DFT results

formula, symmetry, case, method, hole density-of-states effective mass (HSE06 bands) [mₑ]
NaLi2H3, P-3m1, carriers: holes, "PBEsol, with HSE06's band energies", 9.01